Simulation summary

Calculations on tetrakis(dimethylamido)hafnium adsorbed on β-Si₃N₄(0001) surface terminated with 6.0 OH nm⁻² and 6.0 NH nm⁻² (lateral cell area: 1.50 nm²) with r²SCAN+rVV10 (remark: the slab has a lower form) yield a change in the cell's dipole moment on adsorption (positive if its positive end points outward) of 1.05 e Å, a zero-point energy (ZPE) contribution to the adsorption energy of 0.05 eV and an entropy change upon adsorption within the harmonic approximation, T = 250 °C, p = 1 bar of -244 J/(mol K).